Simulation summary

r²SCAN+D3(BJ) predicts that orthorhombic C1 N6 O1 [Pnma] (+0.75% biaxial strain parallel to (001)) (remark: doubtful: the pseudopotential, basis or grid may have caused an error) has a strain energy per atom of -0.267 meV atom⁻¹ and a mean in-plane stress (negative in compression) of 0.217 GPa.
PET-OMAD-S (machine-learned potential) gives triclinic Mg2 O7 V2 [P-1] (+1.5% biaxial strain parallel to (001)) a strain energy per atom of 2.681 meV atom⁻¹ and a mean in-plane stress (negative in compression) of 2.317 GPa.
GGA-PBEsol predicts that tetragonal As4 Hg1 Mg1 Pb2 [I-4] ((001) biaxial strain, ε_∥ = +1%, ε_⊥ = 0) has a strain energy per atom of 1.747 meV atom⁻¹ and a mean in-plane stress (negative in compression) of 0.978 GPa.
rigid-ion Morse (force field) gives alpha-PbO2-type SnO2 [Pbcn] ((100) biaxial strain, ε_∥ = -4.5%, ε_⊥ = 0) a strain energy per atom of 77.88 meV atom⁻¹ and a mean in-plane stress (negative in compression) of -25.75 GPa.
PET-OMAD-S (machine-learned potential) predicts that cubic P1 Pt1 Ru1 [F-43m] ((110) biaxial strain, ε_∥ = +1%, ε_⊥ = 0) has a strain energy per atom of 4.708 meV atom⁻¹ and a mean in-plane stress (negative in compression) of 5.123 GPa.
r²SCAN+rVV10 gives trigonal As4 Ge1 S1 Te6 [P-3m1] (+0.5% biaxial strain parallel to (0001)) a strain energy per atom of 0.427 meV atom⁻¹ and a mean in-plane stress (negative in compression) of 0.523 GPa.
EAM (force field) gives Fe2Co2Pd3 [R3m] (+2.4% biaxial strain in the (0001) plane) a strain energy per atom of 13.56 meV atom⁻¹ and a mean in-plane stress (negative in compression) of 6.598 GPa.
GAM gives Hg2GeTe4 [I-4] (-2% biaxial strain in the (100) plane) a strain energy per atom of 3.003 meV atom⁻¹ and a mean in-plane stress (negative in compression) of -0.616 GPa.
LDA gives trigonal Bi1 S1 [P-3m1] (sheared by +2.4% between the [1-100] and [0001] axes) a strain energy per atom of 1.618 meV atom⁻¹ and a shearing stress (τ) of 0.847 GPa.
MACE-MPA-0 (machine-learned potential) predicts that tetragonal Ba2 Ge1 O6 Sn1 [P4/mmm] (+2.4% biaxial strain parallel to (001)) has a strain energy per atom of 11.63 meV atom⁻¹ and a mean in-plane stress (negative in compression) of 5.410 GPa.
PET-OMAD-S (machine-learned potential) gives MnAl6 [Cmcm] (-0.75% uniaxial strain along [001]) a strain energy per atom of 0.324 meV atom⁻¹ and a tension-positive uniaxial stress of -0.952 GPa.
GGA-PBEsol gives La2AlLuO6 [Pm] (+2% uniaxial strain along [001]) a strain energy per atom of 0.056 meV atom⁻¹ and a tension-positive uniaxial stress of 0.233 GPa.